First-principles data

compound	space group	system	lab value	theory	remark	result
orthorhombic PtRhSr	Imma	(101) facet, Rh termination above Sr	-	r2SCAN	-	workfunction 2.8 eV
orthorhombic Mg$_{2}$OSe	Pmmn	Cl-on-O substitution (ClO)	-	r²SCAN with HSE06 band edges	-	charge-state transition level (0/+1) referenced to the VBM 3.55 eV; charge-state transition level (0/+1) under the CBM 0.02 eV
PdS$_{0.5}$Se$_{1.5}$	Pbca	randomly mixed alloy	-	r²SCAN+rVV10	-	formation energy per atom -0.3 eV/atom
rhabdophane-type LaPO$_{4}$	-	(21$\bar{3}$0) facet, O (out of LaPO$_{6}$) termination above O, a half layer of La$_{2}$P$_{2}$O$_{2}$, O, LaPO$_{5}$ (out of LaPO$_{6}$) and O, from the bulk band edges	-	r2SCAN	-	ionization potential 7.6 eV
tetragonal LaTe$_{2}$	P4/nmm	(001) facet, Te termination above La	-	r²SCAN+rVV10	-	E$_{surf}$ 0.5 J/m²
pyrite-type MgSe$_{2}$	Pa$\bar{3}$	S-on-Se substitution (SSe)	-	HSE06	-	charge-state transition level (−1/0) referenced to the VBM 2.25 eV; charge-state transition level (−1/0) under the CBM 0.39 eV; charge-state transition level (−2/−1) referenced to the VBM 2.36 eV; charge-state transition level (−2/−1) under the CBM 0.27 eV
monoclinic ReFr$_{4}$N$_{3}$	C2/c	-	-	r²SCAN+rVV10	-	nearest-neighbour Re–N distance 1.80 Å; nearest-neighbour Fr–N distance 3.04 Å
tetragonal CuO	P4$_{2}$/mmc	(201) facet, O termination above Cu	CuO (tenorite, C2/c): work function 5.3 eV	r2SCAN	-	workfunction 5.8 eV
cristobalite-type BPO$_{4}$	-	N-on-O substitution (NO)	-	r²SCAN with HSE06 band edges	-	number of unpaired electrons (q = +1) 2; number of unpaired electrons (q = 0) 1; number of unpaired electrons (q = -1) 0.00
orthorhombic Sn$_{3}$CoMn$_{2}$	Cmmm	(110) facet, a half layer of MnSn termination above Sn	-	r2SCAN	-	E$_{surf}$ 0.9 J/m²
rocksalt SrSe	Fm$\bar{3}$m	(210) facet, a half layer of SrSe termination above SrSe	-	r²SCAN+rVV10	-	E − E$_{VBM}$ of occupied surface states 0.25 eV; scalar surface stress ½ Tr f (positive if tensile) 0.5 N/m
monoclinic SrMo$_{2}$O$_{16}$P$_{4}$	P2$_{1}$/c	(100) facet, O termination above a half layer of O, O, Mo and P	-	r²SCAN+U	-	E − E$_{VBM}$ of occupied surface states 0.15 eV; scalar surface stress ½ Tr f (positive if tensile) -0.7 N/m
beta-MgSO$_{4}$	-	(021) facet, 0.5 O (out of MgSO$_{2}$) termination above a half layer of O, a half layer of O, MgSO$_{1.5}$ (out of MgSO$_{2}$) and O, from the bulk band edges	-	r2SCAN	-	E$_{vac}$ − E$_{CBM}$ 1.6 eV
wurtzite AlN	P63mc	B on Al's site next to interstitial H	-	r2SCAN	-	binding energy of the complex for ($\mathrm{B_{Al}}$–$\mathrm{H_{i}}$)$^{+1}$ formed from $\mathrm{B_{Al}}^{0}$ + $\mathrm{H_{i}}^{+1}$ (positive means attraction) 1.56 eV; binding energy of the complex for ($\mathrm{B_{Al}}$–$\mathrm{H_{i}}$)$^{-1}$ formed from $\mathrm{B_{Al}}^{0}$ + $\mathrm{H_{i}}^{-1}$ (positive means attraction) 0.13 eV
CuNbO3	P21/c	N on O's site, site 4e at 0.05 0.06 0.81, in the growth that favours it most	-	r²SCAN with HSE06 band edges	-	energy of formation for net charge +1 with the electron chemical potential at the VBM 2.06 eV; energy of formation for net charge 0 with the electron chemical potential at the VBM 2.86 eV; energy of formation for net charge -1 with the electron chemical potential at the VBM 3.98 eV
NbS4	C2/c	F on S's site, site 8f at 0.23 0.31 0.76	-	r²SCAN+rVV10 with HSE06 band edges	further charges may be stable	number of unpaired electrons (q = 0) 1; number of unpaired electrons (q = -1) 0.00
Y$_{0.233}$Ba$_{0.767}$Si	Cmcm	randomly mixed alloy	-	r2SCAN	-	mixing energy 101.8 meV atom⁻¹; interaction parameter of mixing Ω$_{mix}$ 1.139 eV per shared site; density 4.41 g/cc; relative volume of mixing ΔV$_{mix}$/V$_{Vegard}$ -0.2 %
pretulite (ScPO$_{4}$)	-	N-on-O substitution (NO)	-	HSE06	-	charge-state transition level (0/+1) referenced to the VBM 1.32 eV; charge-state transition level (0/+1) under the CBM 5.37 eV; charge-state transition level (−1/0) referenced to the VBM 2.57 eV; charge-state transition level (−1/0) under the CBM 4.13 eV
orthorhombic MnS$_{2}$	Pnnm	(100) facet, S termination above Mn	-	r2SCAN	-	scalar surface stress ½ Tr f (positive if tensile) 1.2 N/m
monoclinic RhPtS$_{4}$	C2/m	-	-	r²SCAN+rVV10	-	exfoliation energy 47.6 meV Å⁻²; exfoliation energy E$_{exf}$ 172 meV atom⁻¹; density of states D(E$_{F}$) of the free-standing layer 0.77 per eV per atom; monolayer work function 6.40 eV
monoclinic TaSb$_{2}$	C2/m	(001) facet, Sb termination above Ta	-	r2SCAN	-	workfunction 5.0 eV
tetragonal VYO$_{4}$	I4$_{1}$/amd	native O interstitial ($\mathrm{O_{i}}$)	-	r²SCAN with HSE06 band edges	-	ZPL for capture of a valence-band hole (initial charge state -2) 3.15 eV; Franck–Condon relaxation energy on hole trapping by the -2 charge state 1.25 eV; photoluminescence peak energy for radiative recombination of a valence-band hole with the defect in charge state -2 1.91 eV; luminescence band width at room temperature for capture of a hole by the defect with charge -2 0.66 eV
tetragonal La$_{2}$Te	I4/mmm	(101) facet, a half layer of La termination above La and Te	-	r²SCAN+rVV10	-	E$_{surf}$ 1.0 J/m²
monoclinic V$_{2}$Ni$_{2}$O$_{7}$	C2/m	(110) facet, O termination above O and Ni	-	r²SCAN+U	-	E − E$_{VBM}$ of occupied surface states 0.13 eV; scalar surface stress ½ Tr f (positive if tensile) 2.5 N/m